r2SCAN run on L12 Fe3Pt (space group Pm-3m), (311) surface, 6.6 Å film finished: ⟨dNN⟩ = 2.512 Å, slab thickness between the outermost nuclei = 5.530 Å, closest atom–atom distance = 2.486 Å
HSE06 run on NbMo2RuN4 (space group P3m1), neutral Ru-site vacancy, 32-atom cell finished: average DOS within approximately ±0.4 eV of the Fermi level = 0.281 states/eV per atom